Compound, System, Theory, Remark, Result
S diffusion along the coherent interface of Cu(111) with two sheets of h-BN, "matched at 1:1 surface cells, rotated by 0°, BN strained by 0.7% and 0.7%", rev-vdW-DF2, the same calculation in r2SCAN missed its lab check; an idealized interface, E_segr vs the solute in its ground-state site in bulk Cu (<0 = bound) -1.27 eV
pristine RuAl(110), "intact adsorbed phenol, coverage 1.00 per nm²", r2SCAN on r2SCAN+rVV10 geometries, -, work function after adsorption 3.92 eV
breakdown of Mo(CO)6* into Mo(CO)5* and CO* on an Mo(321) surface carrying a preadsorbed H layer of 10.8 atoms per nm², 1.67 nm² cell, optB88-vdW//rev-vdW-DF2, the same calculation in rev-vdW-DF2 missed its lab check on clean surfaces' barriers; it may split as it lands; the saddle has no imaginary mode on a rigid slab, barrier height from the adsorbed reactant to the transition state 0.05 eV
atomic O adsorbed on Ru(10-15) precovered with 1.8 (Cp) per nm², 1.69 nm² cell, rev-vdW-DF2, -, minimum adsorbate–surface O–Ru distance 1.90 angstrom
amorphous indium gallium zinc oxide with an atomic ratio of In:Ga:Zn = 2:3:1, "Ga atom (bonded to 4 O at 1.85 to 1.87 Å), defect-free, quenched sample 3", LAK on r2SCAN geometries, such values missed their lab check; a learned potential made the glass, ⁷¹Ga quadrupolar coupling constant C_Q 25.2 MHz
protonolysis reaction RuCl4 + CH3CH(CH3)OH → Ru(CH3CH(CH3)O)Cl3 + HCl in the gas phase, -, ωB97X-D3(BJ), a ground state's spin is unsure, entropy of the singlet transition state relative to the separated reactants at 298 K and 1 bar -176.8 J/(mol K); zero-point energy correction to the activation enthalpy from separated reactants (singlet pathway) -8.4 kJ mol⁻¹
"(111)-oriented CoSi2 with a bare surface ending in the atomic planes Si, Co, Si", "surface Co atom (bonded to 7 Si, and to Si of the adsorbate; 0.5 Å below the adsorbate-free surface's top heavy atom) beside intact adsorbed SiH3, coverage 0.91 per nm²", r2SCAN+rVV10, -, Co-Si bond length (min) 2.27 angstrom; largest bonded Co–Si distance 2.41 angstrom; surface–adsorbate Co–Si bond length 2.22 angstrom
monoclinic (P21/c) ZrO2 with Y on 3.12% of the cation sites and H on 1.56% of the anion sites, "stress-free, one quasi-random Zr31YO63H cell", DFT (PBEsol), not checked against measurements, average high-frequency dielectric constant ε_∞ 5.27